4H-SiC, hafnium atom occupying a carbon lattice site, 4H phase, 1×10²⁰ cm⁻³ of off-center Hf_C(h) in the +2 charge state, akin to a vacancy-interstitial complex, without electron-phonon scattering by PBEsol (partly with r²SCAN force constants) + T-matrix and Boltzmann transport (remark: the same calculation in r2SCAN missed its lab check on dopants that give free carriers; from a small supercell, whose images affect the defect strongly) -> mean phonon-defect scattering rate from the mass change alone (2 THz) 4.8 ns⁻¹, mean phonon-defect scattering rate from the mass change alone (3 THz) 64 ns⁻¹, mean phonon-defect scattering rate from the mass change alone (4 THz) 730 ns⁻¹, mean phonon-defect scattering rate from the mass change alone (6 THz) 110 ns⁻¹, mean phonon-defect scattering rate from the mass change alone (8 THz) 62 ns⁻¹, mean phonon-defect scattering rate from the mass change alone (12 THz) 88 ns⁻¹